Computed values

## MoCu2 (Fd-3m), with the lattice vectors of MoNi2
r2SCAN results
λep: 0.362
mean free path le of conduction electrons at room temperature: 4.716 nm

## GaAlNAs (P2221), (010) in-plane biaxial strain of -1%
PBEsol results
λep: 0.360
mean free path le of conduction electrons at room temperature: 7.841 nm

## MgTiPtCu (F-43m)
r2SCAN results
λep: 0.523
mean free path le of conduction electrons at room temperature: 2.921 nm

## TaZrC2 (Pmmn), with the lattice vectors of TaNbC2
r2SCAN results
λep: 0.508
mean free path le of conduction electrons at room temperature: 7.700 nm